Simulation summary

Q: What does PBEsol (partly with r2SCAN force constants) + T-matrix and Boltzmann transport give for Ga-site Nb (NbGa) in GaInO4Zn (space group No. 160) (ordered host, 1×10²⁰ defects per cm³ in charge state +2, excluding free-carrier scattering) (remark: the same calculation in r2SCAN missed its lab check on dopants that give free carriers; the real, disordered material conducts heat much less well)?
A: The average defect scattering rate of 1.5 THz phonons from mass contrast alone is 0.071 ns⁻¹.

Task: estimate the PBEsol (partly with r2SCAN force constants) + T-matrix and Boltzmann transport result for Ag on Zn's site in wurtzite ZnO (space group P63mc) (charge -1, no free-carrier scattering, 1e20 defects/cm³) (remark: the same calculation in r2SCAN missed its lab check on dopants that give free carriers; rough, as an atom is too loosely held to be harmonic).
Answer: average defect scattering rate of 1.5 THz phonons from mass contrast alone 0.60 ns⁻¹, average defect scattering rate of 2 THz phonons from mass contrast alone 3.2 ns⁻¹, average defect scattering rate of 3 THz phonons from mass contrast alone 16 ns⁻¹ and average defect scattering rate of 4 THz phonons from mass contrast alone 12 ns⁻¹

Task: estimate the PBEsol (partly with r2SCAN force constants) + T-matrix and Boltzmann transport result for C on O's site in β-Ga2O3 (space group C2/m) (threefold (two tetrahedral Ga neighbors) O site, charge -1, 1 unpaired electron, no free-carrier scattering, 1e20 defects/cm³) (remark: the same calculation in r2SCAN missed its lab check on dopants that give free carriers; leaves out scattering by the defect's spin or reorientation; the longest shear waves are probably too slow).
Answer: average defect scattering rate of 1 THz phonons from mass contrast alone 0.00027 ns⁻¹